| Formula | Symmetry | Case | Method | Remark | Result | expt. |
|---|---|---|---|---|---|---|
| BaPtSn$_{2}$ | R$\bar{3}$m | - | r²SCAN | - | volume 28.5 Å³ per atom | - |
| YScAlN$_{3}$ | P3m1 | +2% [0001] uniaxial strain | PBEsol | doubtful: the gap is so narrow that the bands may be inverted | m$_{e}$* 0.27 m₀ | - |
| Zr$_{4}$CN$_{3}$ | P$\bar{3}$m1 | - | PET-OMat-S (machine-learned potential) | without LO-TO splitting | highest Γ-point phonon frequency 658 cm-1 | - |
| CdAlAsSe | R3m | - | HSEsol | - | calculated E$_{g}$ (direct) 1.837 eV | - |
| ZrRu2Sn | Fm-3m | - | rev-vdW-DF2 | - | density of states N(E) averaged over approximately E$_{F}$ ± 0.2 eV 0.120 states/eV per atom | - |
| GaAl$_{2}$N$_{3}$ | Immm | - | r²SCAN | - | Debye temperature from elastic constants 998.7 K | - |
| BaTl2S4 | Cccm | - | PBEsol | - | calculated E$_{g}$ (direct) 1.449 eV | - |
| CaMgAu$_{2}$Si | I$\bar{4}$m2 | in the CaMgAu$_{2}$Al lattice | HSE06 | - | calculated band gap E$_{g}$ 0.00 eV | - |
| InGa$_{3}$Al$_{2}$Sb$_{6}$ | P3m1 | - | r²SCAN | - | volume 30.1 Å³ per atom | - |
| TaAu | P4/mmm | - | PET-OMat-S (machine-learned potential) | - | volume 17.6 Å³ per atom | - |
| Mg$_{2}$CaBN$_{3}$ | P6$_{3}$/mmc | (0001) biaxial strain, ε = -0.5% | r²SCAN | - | volume 14.2 Å³ per atom | - |
| SrGeS$_{2}$ | Pm | - | MS1 | - | calculated E$_{g}$ (direct) 1.157 eV | - |
| anatase titanium(IV) oxide | - | +1.6% [001] uniaxial strain, lateral dimensions fixed | HSE06 | - | calculated E$_{g}$ (direct) 4.013 eV; strain energy per atom 1.663 meV/atom; σ (uniaxial, tension positive) 3.560 GPa | unstrained TiO2 (anatase, I41/amd): smallest direct gap = 3.5 eV |
| Al4N3P | Cm | - | MN12-L | - | hole eff. mass (directional harmonic avg.) 0.436 m₀ | - |
| ZrAuAl | P63/mmc | -1.5% uniaxial strain along [11-20] | LAK | - | calculated band gap E$_{g}$ 0.00 eV | - |
| GaSbAs$_{2}$ | R$\bar{3}$m | in the GaAlAs$_{2}$ lattice | PBEsol | without LO-TO splitting | highest Γ-point phonon frequency 210 cm-1 | - |
| MgSnSe$_{2}$ | P$\bar{3}$m1 | in the MgGeSe$_{2}$ lattice | r²SCAN | - | calculated band gap E$_{g}$ 0.19 eV | - |
| Fr$_{2}$Cs$_{3}$NaH$_{6}$ | Cm | - | HSE06 | - | m$_{e}$* 0.46 m₀ | - |
| Mo$_{6}$B$_{3}$C | Amm2 | (001) biaxial strain, ε = -0.5% | SevenNet-0 (machine-learned potential) | without LO-TO splitting | highest Γ-point phonon frequency 642 cm-1 | - |
| ordered Sc$_{0.5}$Al$_{0.5}$N | P4/mmm | (001) biaxial strain, ε = +0.8% | DD-r2SCANH | - | calculated E$_{g}$ (direct) 1.858 eV | - |
| MoPt | Pmma | +0.5% uniaxial strain along [001] | LDA (VWN) | - | density of states N(E) averaged over approximately E$_{F}$ ± 0.2 eV 0.745 states/eV per atom; Fermi-surface average of v$_{F}$ 3.689 10⁵ m/s | - |
| SrLa$_{2}$S$_{2}$F$_{4}$ | I4/mmm | - | evGW@r2SCAN | - | calculated band gap E$_{g}$ 4.40 eV | - |
| RhCuGa$_{2}$ | I$\bar{4}$m2 | - | RPA@r2SCAN | - | enthalpy of formation -0.43 eV atom⁻¹ | - |
| TbTlSe$_{2}$ | R$\bar{3}$m | - | SevenNet-l3i5 (machine-learned potential) | - | volume 29.8 Å³ per atom | - |